AlN, Li–B defect pair (LiAl–BAl), charge -2, C1 symmetry, local vibrational mode: the only one, mainly a stretch of N-B
functional: r²SCAN
remark: may lie within the host's longitudinal optical band
share of the mode's kinetic energy (on the defect's B): 0.36
share of the mode's kinetic energy (on an N 1.54 Å from the defect's B): 0.28
share of the mode's kinetic energy (on an N 1.73 Å from the defect's B): 0.03
share of the mode's kinetic energy (on an N 1.70 Å from the defect's B): 0.03
share of the mode's kinetic energy (on an N 1.74 Å from the defect's B): 0.02
angle of the motion from the c axis (for the defect's B): 67 degrees

otherwise H-covered Ge(001)-2×1, reaction F* + H* → HF(g) (recombinative desorption) at the two atoms of one dimer (Ge-F and Ge-H), 2.56 nm² cell
functional: transition-state theory on r²SCAN+rVV10
remark: this method missed its lab check on barriers
log10 of the rate constant of crossing the barrier in s⁻¹ (300 °C): -2.0
log10 of the rate constant of crossing the barrier in s⁻¹ (400 °C): 0.3
log10 of the rate constant of crossing the barrier in s⁻¹ (500 °C): 2.0

α-cristobalite SiO2(101) with 4.9 NH2 per 100 Å², etch step (*O)3Si(NH2) + HF(g) → (*O)2SiF(NH2) + *OH (HF breaking the Si-O back bond, with a neighbouring group of the surface as the proton's relay), computational cell spanning 1.63 nm² in the surface plane
functional: r²SCAN+rVV10
remark: the surface is metastable, as it has a lower form
zero-point correction to the activation barrier (from the adsorbed state): 0.03 eV
zero-point correction to the transition-state energy (relative to the separated reactants): 0.10 eV
zero-point correction to the adsorption energy before reaction: 0.07 eV
zero-point correction to the reaction energy (from the separated reactants to the product): 0.07 eV

an O vacancy near the interface of SiO2 on Ge(001), 0.4 Å into the Ge from interface 2, at a site bonded to 2 Ge
functional: HISS
remark: one site in one model; a metastable level in HSE06; the same calculation in HSE06 missed its lab check
transition level above valence band of Ge (-1/-2): 0.76 eV

amorphous HfO2 with 6.7 F per nm², N atom (bonded to 3 Si, and to Hf of the surface) of intact adsorbed trisilylamine, coverage 0.84 per nm²
functional: r²SCAN+rVV10
remark: one small patch, and a learned potential made the glass; the surface is metastable, as it has a lower form
shortest bond length N-Si: 1.78 Å
longest bond length N-Si: 1.79 Å
bond length N-Hf (to the surface): 2.54 Å
height above the adsorbate-free surface's top heavy atom: -1.0 Å

metal-ferroelectric-metal stack of (001)-oriented P4mm BaTiO3 and Pt(001) electrodes at zero bias, 17 cation planes thick, ending in TiO2, fcc Pt strained to fit the film, abrupt single-domain model, with Al in place of all the outermost cations at its top interface, polarized toward the top interface, reached by spontaneous reversal from the opposite polarity, at the interface that the polarization points away from
functional: r²SCAN+rVV10
remark: not checked against measurements
areal density of contacts from the film's O to the electrode's Pt: 12.7 per nm²
shortest length of contacts from the film's O to the electrode's Pt: 2.11 Å
mean length of contacts from the film's O to the electrode's Pt: 2.11 Å
areal density of contacts from the film's Ti to the electrode's Pt: 25.4 per nm²
shortest length of contacts from the film's Ti to the electrode's Pt: 2.92 Å
mean length of contacts from the film's Ti to the electrode's Pt: 2.92 Å

GaN, Mn–Ca defect pair (MnGa–CaGa), spin-polarized, total moment 3 μB at charge state 0 and 4 μB at charge state -1
functional: r²SCAN
remark: such values missed their lab check
emission width at 0 K (hole capture at charge -1): 0.41 eV

oxygen vacancy with 2 incorporated fluorine atoms near the interface of amorphous La2O3 on amorphous SiO2, 1.8 Å from interface 1 on the amorphous La2O3 side
functional: HSE06
remark: one site in one model
net spin moment (charge state 0): 0.00 μB

4H-SiC, F–Si defect pair (F(i)–Si(C)), 4H polytype, +1 charge state, C site with 4 Si neighbors at 1.89 Å
functional: r²SCAN
remark: such values missed their lab check
initial-state C 1s binding-energy shift from the perfect crystal (mean over 2 atoms 2.9 Å from the defect's centre): 0.47 eV
initial-state C 1s binding-energy shift from the perfect crystal (mean over 2 atoms 3.0 Å from the defect's centre): 0.19 eV
initial-state C 1s binding-energy shift from the perfect crystal (one atom 3.1 Å from the defect's centre): 0.64 eV
initial-state C 1s binding-energy shift from the perfect crystal (mean over 2 atoms 3.5 Å from the defect's centre): 0.57 eV
initial-state C 1s binding-energy shift from the perfect crystal (one atom 4.7 Å from the defect's centre): 0.88 eV

gaseous InC6H13O3 in the saturated vapor over solid In2(C4H7O3)2(Me)4 (C4H7O3 has SMILES COC(=O)C(C)[O-]), molecular crystal, space group P21
functional: r²SCAN+rVV10//rev-vdW-DF2
remark: the same calculation in rev-vdW-DF2 missed its lab check on differences between like compounds; melting and decomposition are ignored
mole fraction (at the temperature where the vapor pressure is 1 Torr): 0.00014

clean TiN(100) surface, one impact of a neutral 25 eV Xe atom, perpendicular incidence, aimed at a spot 0.1 Å from the uppermost Ti, trajectory missing an Ti at 0.2 Å depth by 0.10 Å and an N at 2.2 Å depth by 0.10 Å, substrate temperature 0 K, depths below the highest host atom, negative above it
functional: r²SCAN molecular dynamics
remark: one trajectory, not a mean
kinetic energy of the slab (at 1.3 fs): 0.00 eV
kinetic energy of the slab (at 11.6 fs): 0.00 eV
kinetic energy of the slab (at 22.3 fs): 0.00 eV
kinetic energy of the slab (at 33 fs): 0.01 eV
kinetic energy of the slab (at 44.1 fs): 0.38 eV
kinetic energy of the slab (at 51.8 fs): 4.11 eV

amorphous In-Ga-O with In:Ga = 1:2, O atom (bonded to 1 In and 3 Ga; 2.42 Å from the defect) at an O vacancy (charge +2; the missing O was bonded to 3 In and 1 Ga; nearest metals In at 2.3 Å, In at 2.3 Å, Ga at 2.5 Å, In at 2.9 Å and Ga at 3.6 Å)
functional: r²SCAN
remark: such values missed their lab check; a learned potential made the glass; includes a lasting rearrangement of the glass
quadrupole coupling C_Q of ¹⁷O: 2.31 MHz
field-gradient asymmetry η: 0.78

(100) facet of δ-ZnCl2, ligand transfer Cl* + Hacac → acac* + HCl, which hands acac to a top Zn atom (originally bonded to 4 Cl), simulation cell with a 1.82 nm² cross-section parallel to the surface
functional: transition-state theory on HSE06-D3(BJ)//r²SCAN+rVV10
remark: r2SCAN+rVV10 missed its lab check on barriers; a lower path may exist; the products lie above the transition state
log10 of the rate constant of crossing the barrier in s⁻¹ (from the adsorbed state, 150 °C): -3.9
log10 of the rate constant of crossing the barrier in s⁻¹ (from the adsorbed state, 250 °C): -0.6
log10 of the rate constant of crossing the barrier in s⁻¹ (from the adsorbed state, 350 °C): 1.6

additional C atom in a-W36Si14N50, in one cell, at the highest saddle of the easiest endless path, with nearby atoms N 1.96, W 1.97, W 2.09, W 2.13 Å away
functional: r²SCAN
remark: a learned potential made the glass
Bader charge of C: -1.06 e
rough partial volume of C: 4.6 Å³
largest displacement of a host atom (one of N): 0.86 Å

CoSi [P213], B trapped at a vacancy of Co, B next to 3 Co and 4 Si, including the vacancy's formation, B taken from α-rhombohedral B, removed Co referred to the pure element
functional: PBEsol on rescaled r²SCAN geometries
remark: not checked against measurements
solution energy (without zero-point energy): 3.85 eV

gas-phase dissociative electron attachment e⁻ + LaCl2(NHtBu) → LaCl2⁻ + NHtBu
functional: B2GP-PLYP-D3(BJ)//ωB97X-D3(BJ)
remark: not checked against measurements
thermochemical threshold energy at 0 K: 2.75 eV